According to PBEsol (partly with r2SCAN force constants) + T-matrix and Boltzmann transport, substitutional Sn (Sn_{C}) in cubic diamond (C) (neutral, 1e20 defects/cm³) (remark: the same calculation in r2SCAN missed its lab check; from a small supercell, whose images affect the defect strongly) has a reduction of the lattice thermal conductivity at 300 K of 80 % and an added thermal resistivity at 300 K of 1.7 m K/kW.
At the r2SCAN + T-matrix and Boltzmann transport level, a Li interstitial defect (Li_{i}) in zincblende Ge0.5Si0.5 (ordered model, charge +1, no free-carrier scattering, 1e20 defects/cm³) (remark: this method missed its lab check on dopants that give free carriers; the real, disordered material conducts heat much less well) shows a reduction of the lattice thermal conductivity at 300 K of 16 % and an added thermal resistivity at 300 K of 1.5 m K/kW.
At the PBEsol (partly with r2SCAN force constants) + T-matrix and Boltzmann transport level, a substitutional F impurity at the N site (F_{N}) in cubic BN (No. 216) (charge +2, no free-carrier scattering, 1e20 defects/cm³) (remark: the same calculation in r2SCAN missed its lab check on dopants that give free carriers; the defect's scattering is probably a little low) shows a reduction of the lattice thermal conductivity at 300 K of 49 % and an added thermal resistivity at 300 K of 1.1 m K/kW.
According to PBEsol (partly with r2SCAN force constants) + T-matrix and Boltzmann transport, Mg on Si's site in 3C-SiC (F-43m) (charge -2, no free-carrier scattering, 1e20 defects/cm³) (remark: the same calculation in r2SCAN missed its lab check on dopants that give free carriers; the defect's scattering is probably a little low; may not be converged in the phonon mesh) has a reduction of the lattice thermal conductivity at 300 K of 34 % and an added thermal resistivity at 300 K of 1.1 m K/kW.